Simulation summary

Within DFT-PBE, GaSn (P63/mmc) is found to have an a of 4.366 angstrom, a lattice parameter c of 6.035 angstrom, a calculated density of 6.280 g/cm3, an average distance from each atom to its closest neighbor of 2.938 angstrom and a shortest interatomic distance of 2.938 angstrom.

A 2D slab of ZrHf₃S₅Se₃ (Pm) (2 layers thick) was studied in PBE+D3(BJ), where its valence band maximum below the vacuum level equals 5.8 eV.

The neutral Ga vacancy in GaBP₂ (R3m) (biaxially strained by +1% in the (0001) plane ({111} in cubic notation), cell of 28 atoms, elemental reference states) was studied in DFT-PBEsol (remark: doubtful: it includes the strain energy of another functional's geometry), where its defect formation energy equals 2.4 eV.

Within hybrid DFT (HSE06), a 2D slab of GeTiO₃ is found to have an EA of 3.5 eV.

Within DFT (LDA), palmierite-type Ba3Nb2O8 (R-3m) (remark: doubtful: it includes the strain energy of another functional's geometry) is found to have an E_f of -3.2 eV per atom.

a (001)-oriented zinc metaphosphate surface (C2/c) (film thickness 7.1 Å) was studied in RPBE, where its surface energy σ equals 1.0 J m-2.

Ta incorporated on the Mo sublattice in wulfenite (lead(II) molybdate) (I4₁/a) (1 of 4 replaced) was studied in DFT-PBEsol (remark: doubtful: the moment doesn't fit the electron count, so bands are partly filled on this k-mesh), where its calculated largest eigenvalue gap in the neighborhood of the Fermi level equals 2.128 eV and its calculated energy gap between occupied and unoccupied states equals 0.000 eV.

Within DFT-PBE, the neutral Ta vacancy in Ti₃TaSi₂Ge₂ (Pmmm) (supercell size: 32 atoms, reference: pure elements) is found to have a defect formation energy of 1.0 eV.